Calculated properties

When a Mn-for-Ba substitution in rhombohedral BaTiO3 (dopant-favourable growth limit, (Δμ_Mn, Δμ_Ba) = (-1.58, -4.31) eV with respect to the elements) is calculated with r2SCAN with HSE06 band edges (remark: not checked against measurements), the energy of formation for net charge +5 with the electron chemical potential at the VBM is -3.58 eV, the energy of formation for net charge +4 with the electron chemical potential at the VBM is -3.88 eV, the energy of formation for net charge +2 with the electron chemical potential at the VBM is -1.90 eV, the energy of formation for net charge +1 with the electron chemical potential at the VBM is -1.10 eV and the E_form (E_F at midgap) is 0.88 eV.